{"formula": "tetragonal Zn2PtMg", "sg": "I4/mmm", "xc": "r²SCAN", "reflectance at 450 nm [%]": 56, "reflectance at 550 nm [%]": 57, "reflectance at 633 nm [%]": 57, "reflectance at 650 nm [%]": 55}
{"formula": "tetragonal Ga16Cu3Sc4", "sg": "P4/mmm", "xc": "r²SCAN", "reflectance at 450 nm [%]": 66, "reflectance at 550 nm [%]": 67, "reflectance at 633 nm [%]": 66, "reflectance at 650 nm [%]": 66}